Simulation summary

compound & symmetry & method & result \\
\hline
Bi3AlO & Pm-3m & DFT (PBEsol) & calculated density 9.487 g/cm³; average nearest-neighbor distance 2.650 Å; lattice parameter a 4.895 Å; average of the 2 shortest interatomic distances from the Bi site 2.447 Å \\
Au2Sb3 & P6_3/mmc, #194 & DFT (PBEsol) & calculated density 10.27 g/cm³; average nearest-neighbor distance 2.851 Å; lattice parameter a 4.642 Å; cell length c 13.15 Å; mean first-shell distance at the Sb site 2.917 Å \\
ZnBe2S2Se & C222, #21 & DFT (PBEsol) & calculated density 4.093 g/cm³; average nearest-neighbor distance 2.199 Å; lattice parameter a 3.468 Å; b lattice parameter 6.484 Å; cell length c 8.172 Å; average of the 2 shortest interatomic distances from the Be site 2.136 Å \\
CaV3O8 & P2_1/m, #11 & r2SCAN meta-GGA & calculated density 3.571 g/cm³; average nearest-neighbor distance 1.740 Å; lattice parameter a 7.407 Å; b lattice parameter 5.556 Å; cell length c 7.867 Å; angle between the a and c axes of the conventional cell 112.8 deg \\
Ti2NbS3Te3 & P3m1 & r2SCAN+D3(BJ) & calculated density 5.433 g/cm³; average nearest-neighbor distance 2.590 Å; lattice parameter a 3.542 Å; cell length c 18.79 Å; average of the 6 shortest interatomic distances from the Ti site 2.592 Å \\
SrCuCd2F8 & Cmmm, #65 & r2SCAN meta-GGA & calculated density 4.759 g/cm³; average nearest-neighbor distance 2.132 Å; lattice parameter a 7.145 Å; b lattice parameter 7.460 Å; cell length c 6.913 Å; average of the 6 shortest interatomic distances from the Cd site 2.246 Å \\
Cr3Rh13 & Amm2, #38 & DFT (PBEsol) & calculated density 11.77 g/cm³; average nearest-neighbor distance 2.582 Å; lattice parameter a 7.468 Å; b lattice parameter 7.481 Å; cell length c 7.542 Å; average of the 12 shortest interatomic distances from the Rh site 2.655 Å \\
Sn4SiC3 & P-6m2, #187 & r2SCAN+rVV10 & calculated density 5.482 g/cm³; average nearest-neighbor distance 2.271 Å; lattice parameter a 3.892 Å; cell length c 12.44 Å; average of the 3 shortest interatomic distances from the Sn site 2.271 Å \\
Hf2Te3SeCl4 & Cm, #8 & HSE06+D3 & calculated density 5.678 g/cm³; average nearest-neighbor distance 2.548 Å; lattice parameter a 6.522 Å; b lattice parameter 12.50 Å; cell length c 7.466 Å; angle between the a and c axes of the conventional cell 112.6 deg \\
CeNiMg3Al & Cmcm & DFT (PBEsol) & calculated density 4.057 g/cm³; average nearest-neighbor distance 2.681 Å; lattice parameter a 4.141 Å; b lattice parameter 15.99 Å; cell length c 7.387 Å; mean first-shell distance at the Mg site 3.039 Å \\
HfZrTaO6 & Cmmm, #65 & r2SCAN meta-GGA & calculated density 9.485 g/cm³; average nearest-neighbor distance 2.164 Å; lattice parameter a 5.045 Å; b lattice parameter 15.11 Å; cell length c 5.021 Å \\
HfTiAu2Cu2In2 & I-4, #82 & r2SCAN meta-GGA & calculated density 11.50 g/cm³; average nearest-neighbor distance 2.808 Å; lattice parameter a 6.153 Å; cell length c 14.91 Å; average of the 11 shortest interatomic distances from the Au site 2.909 Å \\